## ordered Cd0.75Mg0.25S0.5Te0.5 in Pmm2, -0.8% biaxial strain in the (100) plane
GGA-PBEsol results
effective mass of electrons: 0.10 m0